Simulation summary

According to r2SCAN, LaFeAsO (P4/nmm) has a formation energy of -2.01 eV/atom. At the r²SCAN+rVV10 level, Br4KNa2Tl (Imma, no. 74) shows a share of Tl s in the valence edge of 42 %.